NiTiC (space group P-62m), neutral C vacancy (next to 3 Ni and 6 Ti), 27-atom cell
functional: r2SCAN meta-GGA
density of states within about 0.4 eV of the Fermi level: 0.547 states/eV per atom

Nb3Te4 (space group P63/m), substitutional Cu impurity at the Nb site, 1 in 12
functional: HSE06 hybrid DFT
substitution energy: 1.43 eV

dihafnium silicide (Hf2Si) (space group P-62m), (10-10) face, 18.8 Å film
functional: WC
density of states within about 0.2 eV of the Fermi level: 0.686 states/eV per atom

strontium tungstate (SrWO4) (space group C2/c), substitutional Sc impurity at the Sr site, 1 in 4
functional: MS-B86bl
net spin moment of the cell: 0.965 μB
largest spin moment on one atom: 0.535 μB

U2SbN2 (space group I4/mmm), (101) face, 3.6 Å film
functional: DFT (PBEsol)
magnetic moment: 0.60 μB/atom

Tl3Na2Br5 (space group C2/m)
functional: r2SCAN+SOC
remark: doubtful: it includes the strain energy of another functional's geometry
formation energy: -1.33 eV/atom

Zr3Ta2AlC2 (space group P3m1), (11-20) surface, 4.7 Å film
functional: DFT (PBEsol)
work function: 3.62 eV

FePtNi2 (space group P4/mmm), neutral Pt vacancy, 32-atom cell
functional: PBEsol+DMFT
largest lasting moment of a d shell in the paramagnet: 2.774 μB
largest instantaneous moment of a d shell: 2.930 μB